Calculated properties

Calculations on Bi2 U1 Y1 in P4/mmm, no. 123 with DFT-LDA (remark: without LO-TO splitting) yield a maximum zone-center phonon frequency (no LO-TO splitting) of 162 cm⁻¹.